First-principles data

We ran a relaxation time of 10 fs in r2SCAN with spin-orbit coupling on Rb2SrGe4 (space group R3m) (temperature: 900, doping: 19) and found that its doping-optimized n-type power factor at 900 K for a 10 fs scattering time is 53.6 μW/(cm K²) and its p-type PF_max (900 K, τ = 10 fs) is 48.8 μW/(cm K²).